DFT results

PBEsol run on single Al atom adsorbed on Rh(111) (remark: the same calculation in r2SCAN+rVV10 missed its lab check on metal adatoms) finished: adsorption energy relative to the free atom (negative = bound) = -4.751 eV
PBEsol run on single Sn atom adsorbed on W(211) (remark: the same calculation in r2SCAN+rVV10 missed its lab check on metal adatoms) finished: adsorption energy relative to the free atom (negative = bound) = -5.450 eV
RPBE run on single Al adatom on Mo(110) with both in-plane lattice constants reduced by 1.5% (remark: the same calculation in r2SCAN+rVV10 missed its lab check on metal adatoms) finished: adsorption energy relative to the free atom (negative = bound) = -3.507 eV
PBEsol run on single Pb adatom on a WSe2 monolayer (remark: the same calculation in r2SCAN+rVV10 missed its lab check on metal adatoms) finished: adsorption energy relative to the free atom (negative = bound) = -0.930 eV